Computed values

At the DFT (LDA) level, a 2D sheet of Pt1 S2 Se2 Zr1 shows a calculated minimum direct energy gap of 0.966 eV.
At the GFN1-xTB (tight binding) level, C1 N7 Ti8 (Cmmm, no. 65) (+2% biaxial strain in the (001) plane) shows a volume per atom of 9 Å³/atom.
According to DFT-r2SCAN, hexagonal lanthanum oxide (-1.6% biaxial strain in the (0001) plane) has an E_strain of 6.577 meV per atom and an average of the two in-plane principal stresses (tension taken as positive) of -3.993 GPa.
At the DFT-PBEsol level, a sheet of CdCoBr4 shows an electron affinity (EA) of 5.8 eV.
At the MACE-MPA-0 (machine-learned potential) level, Al4 As4 Bi1 Ga1 (R3m, no. 160) shows a bulk modulus B of 69 GPa.
At the SevenNet-0 (machine-learned potential) level, ordered W0.25Mo0.75C (Pmm2, no. 25) shows a volume per atom of 11 Å³/atom.
At the PET-MAD-S 1.6 (machine-learned potential) level, a 2D sheet of titanium diselenide (-1.5% biaxial strain in its plane) shows an E_strain of 4.262 meV per atom and an average in-plane stress σ2D (+ tensile, − compressive) of -1.270 N/m.
According to optB88-vdW, ordered Hg0.25Zn0.75S0.75Se0.25 (P3m1, no. 156) (+1% uniaxial strain along [1-100]) has a reciprocal of the direction-averaged inverse hole effective mass of 0.362 m_e.
At the SevenNet-0 (machine-learned potential) level, a 2D sheet of Cd1 O4 Sn3 shows an enthalpy of formation of -1.2 eV per atom.
At the DFT-r2SCAN level, Co1 Mn1 (Pm-3m, no. 221) shows a D(E) averaged from about 0.2 eV below to about 0.2 eV above EF of 0.752 states/eV per atom, a mean magnitude of the group velocity on the Fermi surface of 3.605 10⁵ m/s, a spin polarization around the Fermi energy of 83.95 % and a maximum local spin moment of 3.026 Bohr magnetons.
At the r2SCAN+D3(BJ) level, Al1 B1 Ga1 N3 (Cm, no. 8) (at 4 GPa) shows a volume per atom of 9 Å³/atom.
According to DFT-PBEsol, Se5 Sn1 W1 (I4mm, no. 107) has a volume per atom of 45 Å³/atom.